r²SCAN predicts that Sc2MoRh9 (space group No. 123) has an absorption of a small sphere in water (400 to 700 nm) of 9.5 μm²/μm³ and an absorption of a small sphere in water (700 to 1350 nm) of 2.6 μm²/μm³. r²SCAN predicts that Ba2Pd (space group Pnnm) has an absorption of a small sphere in water (400 to 700 nm) of 35 μm²/μm³ and an absorption of a small sphere in water (700 to 1350 nm) of 6.7 μm²/μm³. r²SCAN predicts that La2LuSi2 (space group No. 127) has an absorption of a small sphere in water (400 to 700 nm) of 16 μm²/μm³ and an absorption of a small sphere in water (700 to 1350 nm) of 4.8 μm²/μm³. r²SCAN predicts that GaAlBi (space group No. 11) has an absorption of a small sphere in water (400 to 700 nm) of 9.4 μm²/μm³ and an absorption of a small sphere in water (700 to 1350 nm) of 2.1 μm²/μm³. r²SCAN predicts that SrPt3Ge (space group No. 129) has an absorption of a small sphere in water (400 to 700 nm) of 17 μm²/μm³ and an absorption of a small sphere in water (700 to 1350 nm) of 3.9 μm²/μm³. r²SCAN predicts that Mg8RhAg2 (space group No. 12) has an absorption of a small sphere in water (400 to 700 nm) of 15 μm²/μm³ and an absorption of a small sphere in water (700 to 1350 nm) of 3.7 μm²/μm³. r²SCAN gives Ca2RhIn3 (space group No. 194) an absorption of a small sphere in water (400 to 700 nm) of 19 μm²/μm³ and an absorption of a small sphere in water (700 to 1350 nm) of 5.6 μm²/μm³. r²SCAN predicts that Pd3Bi (space group Pmma) has an absorption of a small sphere in water (400 to 700 nm) of 17 μm²/μm³ and an absorption of a small sphere in water (700 to 1350 nm) of 4.2 μm²/μm³.